Simulation summary

K$_{2}$NiPbN$_{6}$O$_{12}$ [Fm$\bar{3}$], P$_{N}$, 1 in every 12 substituted | DD-RSH-CAM | calculated largest gap near E$_{F}$: 5.297 eV | calculated energy gap between occupied and unoccupied states: 5.297 eV | net spin magnetisation per cell: 4 μ_B | maximum site-projected spin moment: 1.822 μ_B
Cd$_{2}$SnS$_{2}$Se [P3m1] | rev-vdW-DF2 | calculated energy gap between occupied and unoccupied states: 0.000 eV
ordered W$_{0.25}$Mo$_{0.75}$S$_{1.5}$Te$_{0.5}$ [P3m1], Fe$_{Mo}$ (site 3 of 3), Fe doping level: 8.33% | r²SCAN+rVV10 (remark: doubtful: the moment doesn't fit the electron count, so bands are partly filled on this k-mesh) | net spin magnetisation per cell: 2.125 μ_B | maximum site-projected spin moment: 2.610 μ_B
Ba$_{2}$Ni$_{3}$PdP$_{8}$ [P$\bar{4}$m2] | HISS+SOC | V/N: 17.7 Å^3/atom
CsMg$_{3}$CdAs$_{3}$ [Pmm2], As$_{Mg}$[0] (site 1 of 3), simulation box of 32 atoms | PBEsol+D3 (remark: doubtful: the moment doesn't fit the electron count, so bands are partly filled on this k-mesh) | net spin magnetisation per cell: 0.774 μ_B | maximum site-projected spin moment: 0.274 μ_B
Ta$_{6}$InSn [Pm$\bar{3}$] | SevenNet-0 (machine-learned potential) (remark: doubtful: the cell is unstable against strain in DFT) | bulk modulus: 190 GPa
LaPdGaAl$_{2}$ [Imm2], (100) surface plane, 8.6 Å thin film | r²SCAN+SOC | γ$_{surf}$: 1.26 J/m2
2H-NbS$_{2}$, Br$_{S}$, Br doping level: 25% | r²SCAN+rVV10 | DOS within ~0.4 eV of E$_{F}$: 0.421 states/eV per atom
Fe2CoNi2 [R-3m] | EAM (force field) | V/N: 11.2 Å^3/atom
CrPd$_{2}$Au$_{6}$ [C2/m], (001) surface plane, 6.1 Å thin film | PBEsol (remark: not the ground state) | calculated VBM–CBM gap: 0.00 eV
Cr$_{2}$Hf$_{2}$C$_{3}$ [R3m], Sc$_{Hf}$ (3-fold site), Sc doping level: 12.5% | PBEsol (remark: doubtful) | lattice constant a: 3.143 Å | c-axis lattice parameter: 27.61 Å | mean dopant-site bond length (CN = 3): 2.237 Å | change in average atomic volume: 0.088 %
CaZnP [C2/m], (110) surface plane, 14.9 Å thin film | AM05 (remark: doubtful: it includes the strain energy of another functional's geometry) | γ$_{surf}$: 1.24 J/m2
Ta$_{2}$VO$_{6}$ [C2/m], (010) surface plane, 5.6 Å thin film | TM | maximum site-projected spin moment: 2.601 μ_B
Co$_{4}$Cu$_{3}$ [R$\bar{3}$m], (11$\bar{2}$0) surface plane, 3.7 Å thin film | r2SCAN | DOS within ~0.2 eV of E$_{F}$: 0.607 states/eV per atom | spin polarisation of the electronic states near the Fermi level: -42.77 % | maximum site-projected spin moment: 2.088 μ_B
BaIn$_{2}$O$_{4}$ [Fd$\bar{3}$m] | PBEsol (remark: doubtful) | harmonic mean of the directional hole effective masses: 4.736 m_0
Pb$_{2}$HgO$_{2}$Cl$_{2}$ [C2/m], two-dimensional (2D) nanosheet, 1 layer thick | r²SCAN+rVV10 | ionization potential (IP): 6.34 eV